TaWMo₃S₁₀ (Cm), free-standing 2D crystal, 1 ML
functional: rVV10
formation enthalpy: -0.90 eV/atom

Al₅PSb₂As₂ (Cm)
functional: PBEsol
formation enthalpy: -0.30 eV/atom

TiMnIrSn (F-43m)
functional: PET-OMat-S (machine-learned potential)
formation enthalpy: -0.42 eV/atom

Ni₇PdSe₈ (P-3m1)
functional: vdW-DF-cx
remark: doubtful: it includes the strain energy of another functional's geometry
formation enthalpy: -0.14 eV/atom

Mg₂Ta₄Se₃S₅ (Pm)
functional: PBEsol
formation enthalpy: -1.15 eV/atom

Hf2NiGe2 (C2/m)
functional: BLYP
remark: doubtful: it includes the strain energy of another functional's geometry
formation enthalpy: -0.48 eV/atom

Ga₂Al₃SbP₄ (Cm)
functional: PBEsol+D3(BJ)
remark: doubtful: it includes the strain energy of another functional's geometry
formation enthalpy: -0.35 eV/atom

Cu₂SnSiF₁₂ (P-1)
functional: HSE06
formation enthalpy: -2.52 eV/atom